First-principles data

GGA-PBEsol gives interstitial S at the 1/2⟨111⟩ edge dislocation in Mo (molybdenum) in Im-3m (b = 1/2⟨111⟩, line direction ⟨112⟩, slip plane (110), defect spacing of 7.7 Å along the line) a nearest-neighbor distance of S in the bulk of 2.14 Å and a Lowdin charge of S, bulk of 0.30 e.